DFT results

Task: estimate the HSE06 + Boltzmann transport with a constant relaxation time result for Co2PdTa4Se12 in C2/m (structure optimized with r2SCAN, axes chosen so that c > a > b) (remark: the same calculation in r2SCAN missed its lab check on Hall coefficients for a constant mean free path; without dispersion, so weakly bound layers or chains may lie too far apart; its Fermi surface is small, so slight doping could change this greatly; this method found a gap on its coarse mesh, which may be false; may not be converged; so anisotropic that a polycrystal's value can lie far from the mean; numerically unsure, as it hardly conducts in one direction).
Answer: orientation-averaged normal Hall coefficient at 295 K (low field, negative for n-type conduction) -267 ×10⁻¹⁰ m³/C